DFT results

Formula & Symmetry & Case & Theory & Lowest zone-centre optic mode frequency (negative when imaginary) [cm^-1] \\
\hline
cubic Al1 Ir1 Mn1 Ta1 & F-43m & +1.5% uniaxial deformation along [111], cell otherwise fixed & r2SCAN & 165.1 \\
cubic Au1 La1 Y1 Zn1 & F-43m & - & AM05 & 57.55 \\
MgZrPdAl & F-43m & - & PBEsol & 106.4 \\
orthorhombic Ni2 Pd1 Sn1 & Cmcm & - & MACE-MPA-0 (machine-learned potential) & 63.10 \\